{"compound": "Ga2NAs", "space_group": "R3m", "system": "neutral interstitial Cu, 28 atoms per supercell", "method": "DFT-PBE", "largest atomic shift in the host crystal [Å]": 0.620}
{"compound": "ordered Hf0.5Zr0.5N", "space_group": "P-1", "system": "neutral interstitial H, 32 atoms per supercell", "method": "DFT-PBE", "largest atomic shift in the host crystal [Å]": 0.117}
{"compound": "δ′-NbN", "space_group": "P63/mmc", "system": "neutral interstitial N, 36 atoms per supercell", "method": "DFT-PBE", "largest atomic shift in the host crystal [Å]": 0.653}
{"compound": "wurtzite InN", "space_group": "P63mc", "system": "neutral N interstitial, 36-atom cell", "method": "DFT-PBEsol", "largest atomic shift in the host crystal [Å]": 0.674}
{"compound": "A15 Ta3Ge", "system": "neutral interstitial C, 32 atoms per supercell", "method": "DFT-r2SCAN", "largest atomic shift in the host crystal [Å]": 0.525}
{"compound": "Bi2FeAlO6", "space_group": "R3", "system": "neutral O-site vacancy (3-fold site), 30 atoms per supercell", "method": "DFT-PBE", "largest atomic shift in the host crystal [Å]": 0.699}
{"compound": "hexagonal La2O3", "space_group": "P-3m1", "system": "neutral interstitial La, 30 atoms per supercell", "method": "DFT-PBEsol", "largest atomic shift in the host crystal [Å]": 0.289}
{"compound": "Pt2Si3", "space_group": "P63/mmc", "system": "neutral interstitial H, 30 atoms per supercell", "method": "DFT-PBEsol", "largest atomic shift in the host crystal [Å]": 0.388}
{"compound": "MgSe2O5", "space_group": "Pbcn", "system": "neutral O-site vacancy (site 2 of 3), 32 atoms per supercell", "method": "DFT-r2SCAN", "largest atomic shift in the host crystal [Å]": 0.185}
{"compound": "MnO", "space_group": "R-3m", "system": "neutral Li interstitial, 28-atom cell", "method": "DFT-PBE", "largest atomic shift in the host crystal [Å]": 0.436}
{"compound": "Cu6GaSn", "space_group": "P-6m2", "system": "neutral interstitial H, 24 atoms per supercell", "method": "DFT-r2SCAN", "largest atomic shift in the host crystal [Å]": 0.048}
{"compound": "ordered Sn0.0625Ge0.1875Si0.75", "space_group": "P1", "system": "neutral interstitial Cu, 32 atoms per supercell", "method": "DFT-PBEsol", "largest atomic shift in the host crystal [Å]": 0.059}